formula & symmetry & case & theory & remark & result \\
\hline
H2O2 adsorbed on bare α-Al2O3(0001) & - & coverage 0.73 per nm², intact & HSE06-D3//r2SCAN+rVV10 & - & adsorption energy (negative if bound) -1.51 eV \\
SrAuCd & Pnma & r2SCAN structure, axes b < a < c & r2SCAN + Boltzmann transport with a constant mean free path & not checked against measurements & transverse orbital magnetoresistance Δρ/ρ (averaged over three axes, with field times mean free path at 100 T nm) 2.7 %; transverse orbital magnetoresistance Δρ/ρ (averaged over three axes, with field times mean free path at 1000 T nm) 56 %; longitudinal orbital magnetoresistance Δρ/ρ (averaged over three axes, with field times mean free path at 100 T nm) 1.4 %; longitudinal orbital magnetoresistance Δρ/ρ (averaged over three axes, with field times mean free path at 1000 T nm) 21 % \\
a shorted capacitor of polar (Pca21) Hf0.5Zr0.5O2 (001) between W(110) electrodes & - & 8 cation planes thick, ordered alloy, bcc W strained to fit the film, abrupt single-domain model, polarization counted from cubic fluorite, with La in place of all the outermost cations and 1/2 O removed for each outermost cation at its top interface, at the top electrode & RPBE on r2SCAN+rVV10 geometries & the same calculation in r2SCAN+rVV10 missed its lab check; includes any change in the interface's bonding & change in the electron barrier on polarization switching (pointing away from the electrode minus toward it) 0.66 eV \\
SiO2 on Si(001) under 1.5% biaxial compression & - & Si dangling bond (backed by three Si, a model of the Pb1 centre) near the interface, 1.0 angstroms inside the silicon from interface 1 & HSE & one site in one model; this method failed its lab check & transition level above valence band of Si (+1/0) 0.03 eV; transition level below conduction band of Si (+1/0) 0.92 eV; transition level above valence band of amorphous SiO2 (+1/0) 3.57 eV; transition level below conduction band of amorphous SiO2 (+1/0) 3.90 eV; transition level above valence band of Si (0/-1) 0.95 eV; transition level below conduction band of Si (0/-1) 0.00 eV \\
clean (111) surface of copper & - & reaction Hf(NMe2)4 → C8H23HfN4* + H* (by C-H scission; Hf(NMe2)4 = tetrakis(dimethylamido)hafnium) at a full inhibitor layer of diethyl sulfide (bound by Et2S → C4H9S* + ½ H2; 2.7 per nm²), 1.48 nm² supercell, gas pressure 10 Pa & transition-state theory on rev-vdW-DF2//r2SCAN+rVV10 & not checked against measurements; the inhibitors move aside, over an unknown barrier; with estimated vibrations & Arrhenius activation energy of the reaction from the adsorbed state (250 °C) 1.67 eV; log10 of the rate constant of the reaction from the adsorbed state in s⁻¹ (250 °C) -6.2; log10 of the reaction probability per collision (250 °C) -20.2 \\
InGaZnO$_{4}$ (amorphous, low density, 5.24 g/cm³) & - & O atom (bonded to 1 In, 1 Ga and 1 Zn at 1.79 to 2.11 Å), non-defective cell, melt-quench realization 7 & LAK on r2SCAN geometries & such values missed their lab check; a learned potential made the glass & quadrupole coupling C_Q of ¹⁷O 5.18 MHz \\
nitrogen replacing one silicon atom in the topmost atomic plane of the cobalt/silicon-terminated (100) surface of CoSi & - & relaxed N position: off-site & RPBE on rescaled rev-vdW-DF2 geometries & the same calculation in rev-vdW-DF2 missed its lab check on pure metals & segregation energy (from the like site 4.4 Å deep, negative if this site is favored) -1.72 eV \\
gas-phase reaction Al(MeCp)Cl2 → AlHCl2 + cyclo[C(CH2)CHCHCHCH] & - & - & RPBE//PBE0-D3(BJ) & not checked against measurements & reaction enthalpy at 298 K 147.8 kJ/mol \\
gas-phase reaction Ru(tmm)(CO)2 + C6H5OH → RuH(OC6H5)(tmm)(CO)2 & - & second reactant: a molecular model of a phenolic hydroxyl; surface modeled: an oxidised carbon mask, or a resist; tmm: trimethylenemethane & ωB97M-V//ωB97X-D3(BJ) (ωB97X-V for some structures) & not checked against measurements; a species has a lower, rearranged form; a species is a high-lying triplet, not what would really form & reaction enthalpy at 298 K 157.6 kJ/mol; Gibbs energy of reaction at 100 °C and 1 bar 211.9 kJ/mol; Gibbs energy of reaction at 200 °C and 1 bar 227.5 kJ/mol; Gibbs energy of reaction at 300 °C and 1 bar 243.0 kJ/mol; Gibbs energy of reaction at 400 °C and 1 bar 258.3 kJ/mol \\
the gas-phase reaction GaMe(OH)2 → Ga(OH)2 + Me & - & - & ωB97M(2)//PBE0-D3(BJ) & not checked against measurements & bond dissociation enthalpy at 298 K 322.0 kJ/mol \\
Al(CH$_{3}$)F* → AlF* + CH$_{3}$* on Al/Rh-terminated RhAl(110) & - & - & optB88-vdW//rev-vdW-DF2 & the same calculation in rev-vdW-DF2 missed its lab check & activation barrier from the adsorbed reactant 0.77 eV \\
aqueous cleavage of the Si-N bond of Si(NH2)3-N(SiH3)2 (a cluster model of silicon nitride) by water (helped by NH4⁺) & - & 3 additional explicit H₂O, etchant at 1 mol L⁻¹, alternative pathway (associative) rather than the lowest found & LC-ωPBE-D3(BJ)/SMD//B3LYP-D4 & this method missed its lab check; ωB97M-V's Si-N barriers are far below those from measured etch rates & Gibbs energy barrier at 25 °C (largest rise from the reactants or any minimum reached first) 92.3 kJ/mol \\
HfO$_{2}$/SiO$_{2}$ gate stack on Si(001) & - & Si atom (bonded to 1 H at 1.46 Å and 3 O at 1.61 to 1.62 Å; bonded to the added H; 2.9 Å into the amorphous SiO2 from the SiO2/HfO2 interface nearest the channel's upper face) at interstitial H (charge -1; 2.2 Å into the amorphous SiO2 from the Si/SiO2 interface at the channel's upper face) in a stack & HSE06 ΔSCF & atoms' shifts narrowly missed their lab check; one small model of the interface; includes a wider rearrangement of the stack; the frozen core made Si's shifts 12% too large in test molecules; includes this model's interface dipole & core-level Si 2p binding-energy shift (relative to the mean line inside the Si without the defect) 2.99 eV \\
a-SiO$_{2}$ with a surface OH coverage of 4.1 per nm² & - & reaction O-H* + Hf(NMe2)4 → O-Hf(NMe2)3* + HNMe2 (Hf(NMe2)4 = tetrakis(dimethylamido)hafnium) at a full inhibitor layer of 2,2,6,6-tetramethyl-3,5-heptanedione (enol) (bound by Hthd + OH* → C11H19O2* + H2O; 1.4 per nm²), less one molecule per cell,, 1.45 nm² supercell, gas pressure 10 Pa & transition-state theory on r2SCAN+rVV10 & not checked against measurements; from a constrained structure, not a true saddle; one patch of a glass that a learned potential made; other bonds change too; the slab has a lower form; with estimated vibrations & log10 of the net rate per site in s⁻¹, ignoring competing reactions (150 °C) 4.1; log10 of the net rate per site in s⁻¹, ignoring competing reactions (250 °C) 3.7; log10 of the net rate per site in s⁻¹, ignoring competing reactions (350 °C) 2.4 \\
isolated neutral B–Na atom pair & - & lowest-energy electronic solution found, classical scattering integral over the repulsive part of the pair potential, energy as E$_{CM}$ & scalar-relativistic LDA & not checked against measurements & momentum-transfer cross section (at 100 eV) 1.41 Å²; momentum-transfer cross section (at 300 eV) 0.715 Å²; momentum-transfer cross section (at 1000 eV) 0.271 Å²; momentum-transfer cross section (at 3000 eV) 0.0875 Å² \\
thermal ALD of NiAl on Al/Ni-terminated NiAl(110) from Ni(CH2CHCH2)Cp, then AlH3(N(CH3)3) & - & doses: 10 Pa for 2 s then 100 Pa for 10 s, with 5 s purges & a mean-field microkinetic model on optB88-vdW//rev-vdW-DF2 (worse than guessing on published processes) & this model missed its lab check; the model has no sink for the precursor's carbon, so any that stays limits growth; the cycles deposit an excess of the co-reactant's metal, with solid Al4C3 favoured; the co-reactant alone keeps depositing its own metal & net Al growth per cycle (100 °C) 1e+06 atoms/nm²; net Ni growth per cycle (100 °C) 0.00 atoms/nm² \\